Calculated properties

[r2SCAN meta-GGA] olivine-type LiNiAsO4: shear modulus = 61 GPa, Young's modulus = 153 GPa
[r2SCAN+rVV10] AgZnGaS3 (0 1 0) (Cm): surface energy = 0.55 J/m2
[r2SCAN meta-GGA] YRh2Ge2 (I4/mmm): density = 8.39 g/cm³, energy above competing phases = -40 meV/atom, cohesive energy = 5.50 eV/atom, states at Fermi level = 0.48 per eV per atom
[r2SCAN meta-GGA] ordered Ga0.75Al0.25N (Pmn21): shear modulus = 118 GPa, Young's modulus = 297 GPa
[HSE06 hybrid DFT] Li2HgSiO4 (I-42m): theoretical band gap = 2.73 eV
[r2SCAN+rVV10] L12 Pt3Ag (Pm-3m): bulk modulus = 236 GPa
[r2SCAN+rVV10] Ba3NiO4 (10-14) (R-3c): surface energy = 0.84 J/m2
[r2SCANh] Mg40Zn7GeN32 (Imm2): volume = 12.2 Å³/atom
[DD-r2SCANH with spin-orbit coupling] KAgBiCl5 (C2/c): theoretical band gap = 4.00 eV
[r2SCAN meta-GGA] MnSn4 (I4/mmm): theoretical band gap = 0.00 eV
[HSE06 with spin-orbit coupling where it matters, at 300 K] SnWO4 (Pnna), carriers: holes: density-of-states mass of the holes in HSE06 = 5.62 mₑ
[r2SCANh] Mg3Al2N4 (C2/c): theoretical band gap = 4.21 eV
[r2SCAN meta-GGA] Pr3Ni2Sn7 (Cmmm): density = 7.81 g/cm³, energy above competing phases = 17 meV/atom, states at Fermi level = 0.30 per eV per atom
[r2SCAN, against HSE06's band edges] Ba2ErBiO6 (C2/m), V on Bi's site (remark: 4f levels left out): defect's donor level, below the conduction-band bottom = 2.47 eV
[the study of doping limits (r2SCAN+rVV10, against HSE06's band edges)] digallium tritelluride (Ga2Te3) (Imm2): n-type doping limit below the conduction-band bottom = 0.285 eV, p-type doping limit above the valence-band top = -0.54 eV
[r2SCAN meta-GGA] Ti3Ni4Al2 (P-3m1): density = 6.16 g/cm³, energy above competing phases = 26 meV/atom, cohesive energy = 4.98 eV/atom, states at Fermi level = 0.80 per eV per atom